Task: estimate the r²SCAN with a full core hole result for an O atom (neighbours Ga at 1.81 Å (which has 4 O), Ga at 1.82 Å (4 O), Zn at 1.96 Å (4 O)) in amorphous InGaZnO4 (undefected host, quenched structure no. 3, broadening width 1 eV, energies corrected to reproduce the experimental peak in ZnO) (remark: such values missed their lab check; a learned potential made the glass).
Answer: rising-edge energy at 0.25 Mb in the O K-edge absorption spectrum 532.78 eV, O K-edge XAS centroid (528–548 eV) 538.95 eV and E_peak of the O K-edge absorption (single peak) 536.2 eV